DFT results

Im-3m Fe (100)/Ibam SiSe$_{2}$ (110) Schottky contact; r2SCAN+rVV10 with HSE06 band edges (remark: this method failed a lab check: a barrier's change between two metals on one substrate); electron barrier 0.633 eV; hole barrier 2.02 eV
Fm-3m MnS(100) on I-42d AgAlTe2(110); r2SCAN+rVV10 with HSE06 band edges; valence offset (film less substrate) -0.333 eV; conduction offset (film less substrate) 0.524 eV
Fm-3m MgS (100)/R-3m TlBiS$_{2}$ (10-11) heterojunction, lattice match 2; r2SCAN+rVV10 with HSE06 band edges; valence offset (film less substrate) -0.811 eV; conduction offset (film less substrate) 2.63 eV
P-1 Bi$_{4}$O$_{7}$ (010)/Fd-3m Si (111) heterojunction; r2SCAN+rVV10 with HSE06 band edges; valence offset (film less substrate) -0.597 eV; conduction offset (film less substrate) 0.378 eV
Mo$_{0.5}$W$_{0.5}$Te$_{2}$/In2Se3-tet bilayer; HSE06 with r2SCAN's spin-orbit shift; calculated lower sheet's gap 1.50 eV; calculated upper sheet's gap 1.29 eV
Fm-3m Au (100) deposited on Fm-3m Ir (100); r2SCAN+rVV10; work of separation 3.43 J/m²; shortest distance across 2.62 Å; contact potential -0.556 eV
Pnma BeAl$_{2}$O$_{4}$ (100) deposited on P6$_{3}$mc BeO (10-10); r2SCAN+rVV10; work of separation 3.17 J/m²; shortest distance across 1.64 Å; interface dipole -0.0355 eV
Im-3m Li (100) deposited on P4/nmm InBi (001); r2SCAN+rVV10; work of separation 1.19 J/m²; shortest distance across 2.83 Å; contact potential -1.40 eV
Al0.3125Ga0.6875As0.0625P0.9375/In0.125Al0.875P on GaP(110); HSE06 + SOC; electron barrier from the first layer into the second -0.401 eV; hole barrier from the first layer into the second 0.272 eV; calculated first layer's gap 2.14 eV; calculated second layer's gap 2.01 eV
(Rb,Sn)O$_{x}$-inserted amorphous SiO$_{2}$/HfO$_{2}$ (inserted cations: 75% Rb, 25% Sn); r²SCAN (remark: a learned potential made the glass); added thickness 2.79 Å; energy per cation from its crystalline oxide -1.36 eV
F-43m CdTe(110) on P42/mnm TiO2(110); r2SCAN+rVV10; work of separation 0.591 J/m²; shortest distance across 2.35 Å; interface dipole -0.185 eV
P6/mmm TiB$_{2}$ (0001)/P6$_{3}$mc CdS (0001)B Schottky contact, lattice match 4; r2SCAN+rVV10 with HSE06 band edges (remark: this method failed a lab check: a barrier's change between two metals on one substrate); electron barrier 0.190 eV; hole barrier 2.00 eV
Pm-3m HoMg(110) on Fm-3m TaN(100); r2SCAN+rVV10; work of separation 2.77 J/m²; shortest distance across 2.20 Å; contact potential 0.849 eV
orthorhombic Sc$_{2}$Pd$_{3}$ (Cmcm); r²SCAN; volume 17.1 Å³/atom
Fm-3m Pt(100) on F-43m YNiSb(100); r2SCAN+rVV10; shortest distance across 2.46 Å; interface dipole 2.18 eV
Fm-3m PtIn2(111) on Pm-3m LaMg(110); r2SCAN+rVV10; work of separation 2.16 J/m²; shortest distance across 2.82 Å; contact potential 0.877 eV
Cmcm HfSi$_{2}$ (001)/R-3c LaAlO$_{3}$ (10-14) Schottky contact; r2SCAN+rVV10 with HSE06 band edges (remark: this method failed a lab check: a barrier's change between two metals on one substrate); electron barrier 1.18 eV; hole barrier 4.06 eV
Im-3m Li(100) on I4/mmm NbGa3(001); r2SCAN+rVV10; work of separation 2.23 J/m²; shortest distance across 2.57 Å; contact potential -1.53 eV
Ia-3 La$_{2}$O$_{3}$ (110) deposited on Fm-3m NaBr (110); r2SCAN+rVV10; work of separation 0.711 J/m²; shortest distance across 2.23 Å; interface dipole -0.729 eV
P3121 Te(10-10) on F-43m ZnTe(110); r2SCAN+rVV10 with HSE06 band edges; valence offset (film less substrate) 0.149 eV; conduction offset (film less substrate) -1.47 eV
Fm-3m TaN(100) on Fm-3m KCl(100); r2SCAN+rVV10 with HSE06 band edges (remark: this method failed a lab check: a barrier's change between two metals on one substrate); electron barrier 0.888 eV; hole barrier 5.71 eV
P4$_{2}$/mnm RuO$_{2}$ (110) deposited on P4$_{2}$/mnm MgF$_{2}$ (110); r2SCAN+rVV10; shortest distance across 2.02 Å; interface dipole -1.00 eV
Fd-3m Ge (111) deposited on P6$_{3}$/mmc CaIn$_{2}$P$_{2}$ (0001); r2SCAN+rVV10; work of separation 2.81 J/m²; shortest distance across 2.62 Å; interface dipole 0.695 eV
P4$_{2}$/mnm TaO$_{2}$ (100) deposited on R-3m GeSb$_{2}$Te$_{4}$ (0001); r2SCAN+rVV10 (remark: this method failed a lab check: work of separation); work of separation 0.279 J/m²